[HSE06] BeP2N4 (space group I-42d): energy of formation = -0.65 eV per atom
[r2SCAN] Fe2Co4NiBe (space group P4/mmm): energy of formation = -0.09 eV per atom